Calculated properties

Compound & Space group & Functional & Net magnetic moment [μB per atom] \\
\hline
molybdenum mononitride & P6$_{3}$/mmc, #194 & DFT-PBEsol & 0.0 \\
GdCoB$_{2}$ & Pnma, #62 & DFT (r2SCAN) & 0.0 \\
ScHf$_{9}$Ir$_{3}$Si & P6$_{3}$/mmc, #194 & DFT (r2SCAN) & 0.0 \\
LaOI & P4/nmm & HSE06+D3 & 0.0 \\